Q: What does r2SCAN give for a (100) slab of InAg4Au [C2/m] (t_film = 4.3 Å)?
A: The mean distance to the nearest neighbour is 2.809 Å, the distance between the film's outermost nuclei is 2.767 Å and the shortest distance between two atoms is 2.767 Å.

Task: estimate the r2SCAN+rVV10 result for Ni2LaO4 [I41/a].
Answer: largest spin moment on one atom 0.493 μB

Task: estimate the r2SCAN result for Cu incorporated on the Zn sublattice in ZnRa2TeO6 [Fm-3m] (sublattice concentration 1/4).
Answer: net spin moment of the cell 1 μB and largest spin moment on one atom 0.619 μB

Q: What does r2SCAN give for Hf incorporated on the Zn sublattice in ZnTe [F-43m] (doped with 12.5% hafnium)?
A: The lattice constant a is 6.191 Å, the mean distance from the doped site to its 4 nearest neighbours is 2.781 Å and the change in volume per atom is 3.833 %.

Task: estimate the PET-OMAD-S (machine-learned potential) result for a (100) slab of MoW4 [I4/m] (t_film = 3.5 Å).
Answer: surface energy 3.66 J/m2

Q: What does HSE06 give for a film with its surfaces parallel to the (111) planes of Pd3Eu (approximately 7 Å thick, with La on the outermost Eu sites)?
A: The density of states within about 0.2 eV of the Fermi level is 0.449 states/eV per atom, the spin polarisation near the Fermi level is 28.87 % and the largest spin moment on one atom is 6.221 μB.

Q: What does r2SCAN give for NbBa2Li3N4 [C2/c] (remark: doubtful)?
A: The mean electron mass is 1.47 m_e.

Q: What does PBEsol give for Ga5In3As7Sb [Pm]?
A: The energy of formation is -0.21 eV/atom.

Q: What does r2SCAN give for Ba incorporated on the Sr sublattice in perovskite FeSrO3 (sublattice concentration 1/7)?
A: The lattice constant a is 3.845 Å, the mean distance from the doped site to its 12 nearest neighbours is 2.759 Å and the change in volume per atom is 1.361 %.

Q: What does BEEF-vdW give for ZrHf3C2 [R-3m]?
A: The density of states within about 0.4 eV of the Fermi level is 0.550 states/eV per atom.

Task: estimate the r2SCAN+SOC result for a neutral S-on-Se antisite in a sheet of NbWS3Se (36-atom cell).
Answer: density of states within about 0.4 eV of the Fermi level 0.406 states/eV per atom

Task: estimate the PBEsol result for a (101) slab of V5Se4 [I4/m] (t_film = 9.2 Å).
Answer: density of states within about 0.2 eV of the Fermi level 0.820 states/eV per atom

Q: What does HISS give for a neutral Zn-on-Sc antisite in Zn5ScMg4 [P4/mmm] (40-atom supercell)?
A: The density of states within about 0.4 eV of the Fermi level is 0.289 states/eV per atom.

Q: What does SevenNet-l3i5 (machine-learned potential) give for RuCo2Ni3Cu2 [C2/m]?
A: The shear modulus (Hill average) is 77.56 GPa, the Young's modulus (Hill average) is 208.4 GPa, the highest zone-centre vibration of the computed cell is 288.3 cm⁻¹, the energy of mixing from RuNi5Cu2 and RuCo5Cu2 in the Immm structure is 0.200 meV/atom, the Poisson's ratio (Hill average) is 0.344 and the longitudinal speed of sound in a polycrystal is 5.878 km/s.

Q: What does MS-B86bl give for a (100) slab of PtTe5 [Cmmm] (t_film = 4.1 Å) (remark: doubtful)?
A: The work function is 4.86 eV.

Task: estimate the PET-MAD-S 1.6 (machine-learned potential) result for Be substituting for Pb (site 2 of 2) in Pb3O4 [Pbam] (1 in 12).
Answer: substitution energy -1.74 eV

Q: What does rev-vdW-DF2 give for the (101) surface of Rb2PdBr4Cl2 [I4/mmm] (17.6 Å film) (remark: doubtful: it includes the strain energy of another functional's geometry)?
A: The surface energy is 0.17 J/m2.

Task: estimate the PBEsol result for ZnMoTa2 [P4/mmm].
Answer: density of states within about 0.4 eV of the Fermi level 0.483 states/eV per atom

Q: What does optPBE-vdW give for a neutral Ru vacancy (site 4 of 4) in Ru4IrNiAl6 [P4mm] (48-atom cell)?
A: The density of states within about 0.4 eV of the Fermi level is 0.517 states/eV per atom.

Q: What does PET-OMAD-S (machine-learned potential) give for the (110) surface of Ni4Si [I4/m] (11.5 Å film)?
A: The surface energy is 2.65 J/m2.

Q: What does PBEsol give for a (101) film of CaCu4Zn2 (about 8 Å thick (on the ordered crystal's own axes), with Ag for the outermost Cu)?
A: The work function is 4.43 eV.

Q: What does MACE-MPA-0 (machine-learned potential) give for Al incorporated on the Fe sublattice in CuFeTa4 [P4/mcc] (sublattice concentration 1/4)?
A: The substitution energy is -0.02 eV.

Q: What does vdW-DF2 give for Co3PtCu3 [R3m]?
A: The density of states within about 0.2 eV of the Fermi level is 1.013 states/eV per atom, the spin polarisation near the Fermi level is -66.34 % and the largest spin moment on one atom is 1.624 μB.

Q: What does PBEsol give for Mn4Pd8MgInBi2 [C2/m]?
A: The volume is 16.3 Å³/atom.

Q: What does r2SCAN give for Mn incorporated on the Cd sublattice in Cd2GeAs4 [Pnma] (sublattice concentration 1/8)?
A: The lattice constant a is 7.259 Å, the lattice constant b is 7.472 Å, the lattice constant c is 12.65 Å, the mean distance from the doped site to its 4 nearest neighbours is 2.613 Å and the change in volume per atom is -1.145 %.

Q: What does r2SCAN give for TaZr2TiSe8 [C2/m]?
A: The density of states within about 0.4 eV of the Fermi level is 0.356 states/eV per atom.

Task: estimate the TM result for a (100) film of RhPt5 (about 10 Å thick, with Ir for the outermost Pt).
Answer: work function 5.64 eV

Task: estimate the LDA result for In incorporated on the Zr sublattice in PtSnZrS6 [P3m1] (sublattice concentration 1/4) (remark: doubtful: it includes the strain energy of another functional's geometry).
Answer: substitution energy 4.36 eV

Task: estimate the PBEsol result for a (100) slab of rutile-type IrO2 (t_film = 11.2 Å) (remark: doubtful: the cells may differ in a second way, such as a distortion that only some of them made, so their differences needn't come from the stated change).
Answer: density of states within about 0.2 eV of the Fermi level 0.797 states/eV per atom

Task: estimate the MACE-MPA-0 (machine-learned potential) result for Cl substituting for P in chalcopyrite CdGeP2 [I-42d] (1 in 16).
Answer: substitution energy -0.27 eV

Task: estimate the PBEsol result for Ru2YGeC [Cmcm].
Answer: density of states within about 0.4 eV of the Fermi level 0.602 states/eV per atom, shear modulus (Hill average) 71.65 GPa, Young's modulus (Hill average) 190.6 GPa and Poisson's ratio (Hill average) 0.330

Task: estimate the optPBE-vdW result for CuAu2 [Pnma] (remark: doubtful: it includes the strain energy of another functional's geometry).
Answer: energy of formation -0.01 eV/atom